First-principles data

NbLiTe<sub>2</sub> [P6<sub>3</sub>/mmc, no. 194], vanadium-for-Nb substitution, site fraction 1/8 by r²SCAN -> a-axis length 3.785 angstrom, lattice parameter c 14.72 angstrom, mean dopant-site bond length (CN = 6) 2.749 angstrom, relative change in mean atomic volume -0.590 %
MoV<sub>2</sub>TiO<sub>10</sub> [P4, no. 75] by r²SCAN -> a-axis length 6.589 angstrom, lattice parameter c 4.128 angstrom
Cu<sub>3</sub>CrSe<sub>4</sub> [P-43m, no. 215], Ga<sub>Cr</sub>, site fraction 1/4 by r²SCAN -> a-axis length 5.581 angstrom, mean dopant-site bond length (CN = 4) 2.464 angstrom, relative change in mean atomic volume -0.837 %
La3Pd2CuAl3 [P31m] by PBEsol -> a-axis length 7.230 angstrom, lattice parameter c 4.182 angstrom